Computed values

triclinic Al₃Sn₂F₁₇ [P1̄, #2] by r²SCAN → mass loss as F₂ in the first decomposition step 5.9 %
MnAlF7 [Pmmn] by r²SCAN+U → mass loss as F₂ in the first decomposition step 8.8 %